Simulation summary

| compound | space group | theory | remark | result |
|---|---|---|---|---|
| BaCoTeO6 | C2 | r2SCAN+U | - | maximum phonon wavenumber 716 cm⁻¹; highest long-wavelength LO phonon frequency ω$_{LO}$ 713 cm⁻¹; mean phonon frequency 379 cm⁻¹; Debye temperature from the mean phonon frequency 727 K; max. phononic bandgap width 41 cm⁻¹; zero-point energy 70.5 meV/atom |
| TiAl3-type VPd$_3$ | - | r2SCAN | - | maximum phonon wavenumber 239 cm⁻¹; mean phonon frequency 153 cm⁻¹; Debye temperature from the mean phonon frequency 294 K; max. phononic bandgap width 0 cm⁻¹; zero-point energy 28.5 meV/atom; constant-volume specific heat capacity at 298 K 0.256 J g⁻¹ K⁻¹ |
| NaLi3GeO4 | I41/a | r2SCAN | - | maximum phonon wavenumber 830 cm⁻¹; highest long-wavelength LO phonon frequency ω$_{LO}$ 830 cm⁻¹; mean phonon frequency 386 cm⁻¹; Debye temperature from the mean phonon frequency 741 K; max. phononic bandgap width 112 cm⁻¹; zero-point energy 71.9 meV/atom |
| La$_2$SnS$_5$ | Pbam, orthorhombic | r2SCAN | may be too low, without LO-TO splitting | maximum phonon wavenumber 332 cm⁻¹ |